Simulation summary

Task: estimate the rev-vdW-DF2 result for an ordered monolayer of the thiol C12H26S (R-SH → RS* + ½ H2, R = dodecyl) on bare Cu(100) (5.26 molecules per nm², 2 per cell) (remark: not checked against measurements).
Answer: work function of the uncoated surface 4.82 eV